HSE06 run on In₈RhCa₂ [P4/mmm, tetragonal], neutral In-site vacancy (site 1 of 3), 33-atom cell, chemical potentials of the pure elements (remark: doubtful: it includes the strain energy of another functional's geometry) finished: energy of formation = 0.8 eV
r²SCAN run on GaAg₄Au [Amm2, orthorhombic], neutral Au-site vacancy, 36-atom cell, chemical potentials of the pure elements finished: energy of formation = 0.9 eV
r²SCAN run on In5Ga3Te8 [I4/mmm], neutral Ga vacancy (site 2 of 2), 32-atom cell, from the pure elements finished: energy of formation = 0.0 eV
r²SCAN run on Ba2AgCu3As4 [P-4m2], neutral As-on-Cu antisite (5-fold site), 30-atom cell, from the pure elements finished: energy of formation = 0.9 eV
PBEsol run on Cu₇P [Fm3̄m, cubic], neutral Cu-site vacancy (next to 10 Cu and 2 P), in the phosphorus-rich limit, using a cell of 32 atoms finished: energy of formation = 0.7 eV
r²SCAN run on Ru₃WSi₂ [P4/mmm, tetragonal], neutral Ru-site vacancy (13-fold site), 24-atom cell, chemical potentials of the pure elements (remark: doubtful) finished: energy of formation = 2.7 eV
r²SCAN run on AuCoSr₂N [P4/mmm, tetragonal], neutral Co-site vacancy, 30-atom cell, chemical potentials of the pure elements (remark: doubtful: the cells may be in different spin or electronic states, so their differences needn't come from the stated change) finished: energy of formation = 0.6 eV
PET-OMat-S (machine-learned potential) run on Ga₃In₂AsSb₄ [Imm2, orthorhombic], neutral In on the Sb site (site 3 of 4), 30-atom cell, chemical potentials of the pure elements finished: energy of formation = 1.2 eV
SCAN+rVV10 run on Mo₂ZrN₃ [P6₃/mcm, hexagonal], neutral N-site vacancy, 36-atom cell, chemical potentials of the pure elements (remark: doubtful: it includes the strain energy of another functional's geometry) finished: energy of formation = 3.0 eV
r²SCAN run on La2YPt4Ga3 [C222], neutral Ga-on-Pt antisite (site 3 of 3), 30-atom cell, from the pure elements (remark: doubtful: it includes the strain energy of another functional's geometry) finished: energy of formation = 1.5 eV
r²SCAN run on HfTa2WSi2 [Fmm2], neutral Si-on-Ta antisite, 36-atom cell, from the pure elements finished: energy of formation = 2.2 eV
PBEsol run on BiGaO3 [P21/c], neutral Ga vacancy, 40-atom cell, from the pure elements finished: energy of formation = 7.0 eV
LDA run on Zr6BI12 [R-3], neutral Zr-on-I antisite (3-fold site), 38-atom cell, from the pure elements (remark: doubtful: it includes the strain energy of another functional's geometry) finished: energy of formation = 5.4 eV
PET-MAD-S 1.6 (machine-learned potential) run on Ga₄InP₂Sb₃ [R3m, rhombohedral], neutral Ga-site vacancy (site 1 of 4), 30-atom cell, chemical potentials of the pure elements finished: energy of formation = 2.2 eV
r²SCAN+D3(BJ)-ATM run on ζ-V₂O₅, neutral H at an interstitial site, in the oxygen-rich limit, using a cell of 42 atoms finished: energy of formation = -0.8 eV
r²SCAN+D3(BJ)-ATM run on ZrAg₂Rb₂Se₂Te₂ [C2, monoclinic], neutral Se-site vacancy, 36-atom cell, chemical potentials of the pure elements (remark: doubtful: it includes the strain energy of another functional's geometry) finished: energy of formation = 3.6 eV
PBEsol run on Zn₃Hg₂CdTe₆ [Cm, monoclinic], neutral Cd on the Hg site (site 2 of 2), 36-atom cell, chemical potentials of the pure elements finished: energy of formation = -0.5 eV
SevenNet-l3i5 (machine-learned potential) run on TiNb₃Hf₃C₇ [Cm, monoclinic], neutral C-site vacancy (site 3 of 7), 42-atom cell, chemical potentials of the pure elements finished: energy of formation = 0.8 eV
PBEsol run on Y2Pt3AuAl4 [P-4m2], neutral Al vacancy (site 1 of 3), 30-atom cell, from the pure elements finished: energy of formation = 2.6 eV
HSE06 run on RaThN2 [P63/mmc], neutral Th vacancy, 32-atom cell, from the pure elements (remark: doubtful: it includes the strain energy of another functional's geometry) finished: energy of formation = 10.6 eV
HSE06 run on B₆PAs₃Sb₂ [P3m1, trigonal], neutral P-site vacancy, 48-atom cell, chemical potentials of the pure elements (remark: doubtful: it includes the strain energy of another functional's geometry) finished: energy of formation = 3.9 eV
SevenNet-0 (machine-learned potential) run on SnAlSc₆ [P4/mmm, tetragonal], neutral Al on the Sc site (next to 8 Sc and 4 Sn), 32-atom cell, chemical potentials of the pure elements finished: energy of formation = -0.3 eV
PBEsol run on RbCs₃Te₂ [P4̄m2, tetragonal], neutral Cs-site vacancy (site 1 of 3), 24-atom cell, chemical potentials of the pure elements finished: energy of formation = 2.6 eV
r²SCAN run on Hf2MoGa5 [I4/mmm], neutral Mo vacancy, 32-atom cell, from the pure elements finished: energy of formation = 0.1 eV
r²SCAN run on Sr2PtNi3Ge4 [P-4m2], neutral Sr interstitial, 30-atom cell, from the pure elements (remark: doubtful) finished: energy of formation = 3.7 eV
r²SCAN run on Ge₅Si₂ [Imma, orthorhombic], neutral Ge-site vacancy (site 1 of 3), in the silicon-rich limit, using a cell of 28 atoms (remark: doubtful: a label or description may not fit the structure that was computed) finished: energy of formation = 2.8 eV
PBEsol run on In₃Zn₂ [P6₃/mmc, hexagonal], neutral In on the Zn site, in the zinc-rich limit, using a cell of 30 atoms (remark: doubtful) finished: energy of formation = 0.1 eV
PBEsol run on Al₂Y₃ [P4/mbm, tetragonal], neutral Al-site vacancy, in the yttrium-rich limit, using a cell of 30 atoms finished: energy of formation = 0.9 eV
r²SCAN run on Ti₈Sr₇BaO₂₄ [Pm3̄m, cubic], neutral O-site vacancy (site 2 of 2), 40-atom cell, chemical potentials of the pure elements (remark: doubtful: the cells may be in different spin or electronic states, so their differences needn't come from the stated change) finished: energy of formation = 6.0 eV
HSE06 run on Al₃GaMg₂O₈ [R3m, rhombohedral], neutral Al on the Mg site (4-fold site), 56-atom cell, chemical potentials of the pure elements (remark: doubtful: it includes the strain energy of another functional's geometry) finished: energy of formation = 1.4 eV
HSE06 run on Ga₆NP₅ [P3m1, trigonal], neutral P-site vacancy (site 3 of 5), 48-atom cell, chemical potentials of the pure elements (remark: doubtful: it includes the strain energy of another functional's geometry) finished: energy of formation = 3.3 eV
SevenNet-0 (machine-learned potential) run on Al3GaSb3As [R3m], neutral Al-on-As antisite, 32-atom cell, from the pure elements finished: energy of formation = 1.9 eV